| Formula | System | Method | Remark | Result |
|---|---|---|---|---|
| ferroelectric orthorhombic hafnium oxide | F at the O position next to F at the O position, charge -1, spin 1/2, on the O site with 3 Hf at a mean 2.10 Å and the O site with 4 Hf at a mean 2.18 Å, about C1 symmetry, nucleus: Hf with 6 O at 2.13 to 2.23 Å and 1 F at 2.30 Å, 3.31 Å from the atom with the most spin | r²SCAN on HSE06 geometries | this charge is never the stable one; the electron may be partly the host's own | integrated spin magnetization in the atom's Voronoi volume 0.061 electrons |
| elementary step MoO$_2$Cl$_2$* → MoOCl$_2$* + O* on the Si termination of Mo$_3$Si(110) at 7.4 nm⁻² Cl precoverage | 1.35 nm² cell | harmonic transition-state theory on RPBE//rev-vdW-DF2 | the layer rearranges into a higher form than its reference, and a lower one may exist; any barrier to entering the layer is left out; may be too fast, as any rise to the separated fragments isn't counted | log10 of the probability of reaction per impinging gas molecule at 300 °C, provided the layer does not block it -24.3 |